DFT results

crystal, symmetry, functional, remark, magnetic moment [μB/atom], measured
neodymium cobalt boride (NdCo12B6), No. 166, r²SCAN, 4f moments left out, 0.51, "saturation moment per atom 0.404 μB (5 K, at 5 T)"
hafnium phosphide (Hf2P), No. 140, r²SCAN, -, 0.00, -
barium strontium bismuth oxide (Ba2Sr2Bi2O), No. 139, r2SCAN+rVV10, -, 0.00, -
tantalum niobium carbide (TaNb2C2), No. 166, r²SCAN, -, 0.00, -
Hf-Nb compound HfNb3, No. 225, r²SCAN, -, 0.00, -
Th-Mn compound Th6Mn23, No. 225, r²SCAN, -, 1.02, -
AgCuHgSnTe4, No. 82, r2SCAN+rVV10, -, 0.00, -
NaPbScO4, Pmc21, r²SCAN, -, 0.00, -
yavapaiite-type BaHf(PO4)2, -, r2SCAN+rVV10, -, 0.00, -
niobium selenide (Nb5Se2), No. 139, optB86b-vdW, -, 0.00, -
Cu-In compound Cu17In2, No. 166, r²SCAN, -, 0.00, -
calcium yttrium selenide (Ca2YSe3), No. 164, r²SCAN, -, 0.00, -
Lu-Co-Ru compound Lu2Co3Ru, No. 166, r²SCAN, -, 0.76, -
chalcopyrite CdSnAs2, No. 122, r2SCAN+rVV10, -, 0.00, -
silver zinc gallium sulfide (AgZnGaS3), No. 8, r²SCAN, -, 0.00, -
silver zinc gallium telluride (AgZnGaTe3), No. 8, r2SCAN+rVV10, -, 0.00, -
SrV2O5, Pmmn, r²SCAN, -, 0.00, -
hafnium cobalt silicide (HfCoSi3), No. 65, r²SCAN, -, 0.00, -
β-Sr2SiO4, No. 14, r²SCAN, -, 0.00, -
In5SnSb3Te, P1, r2SCAN+rVV10, -, 0.00, -
PbSiTe3, No. 162, r2SCAN+rVV10, -, 0.00, -
ytterbium copper tungsten oxide (YbCuW2O8), No. 13, r2SCAN+U, the magnetic order is undecided, 0.08, -
niobium vanadium chloride (NbVCl6), No. 162, r2SCAN+U+rVV10, the magnetic order is undecided, 0.25, -
hafnium molybdenum nitride (HfMoN), No. 129, r²SCAN, -, 0.00, -
bismuth zinc ruthenium oxide (Bi6Zn2Ru8O27), No. 5, r²SCAN, -, 0.00, -
Mn3Fe4, I4/mmm, r²SCAN, the magnetic order is undecided, 0.54, -
aluminum chromium fluoride (AlCrF6), No. 225, r²SCAN, the magnetic order is undecided, 0.38, -
Ca2NH, No. 166, r²SCAN, -, 0.00, -
Mn-Fe-Co compound MnFeCo2, No. 123, r²SCAN, -, 2.27, -
Ca-Sc-Al compound Ca3ScAl8, No. 160, r²SCAN, -, 0.00, -
Y-Co-Ru compound Y2CoRu3, No. 166, r²SCAN, -, 0.14, -
scandium zirconium nitride (Sc5Zr3N8), No. 166, r²SCAN, -, 0.00, -